| compound | method | remark | rate per path of descending the step by a hop (25 °C) [s⁻¹] | rate per path of descending the step by a hop (100 °C) [s⁻¹] | rate per path of descending the step by a hop (250 °C) [s⁻¹] | rate per path of descending the step by a hop (400 °C) [s⁻¹] |
|---|---|---|---|---|---|---|
| a single Ru adatom at a close-packed step of Cu(100) | transition-state theory on PBEsol with r2SCAN+rVV10's prefactor | the same calculation in r2SCAN+rVV10 missed its lab check on barriers; the adatom is metastable, as it's lower once it enters or rearranges the surface | 1.3e-14 | 2.7e-09 | 0.0033 | 7.9 |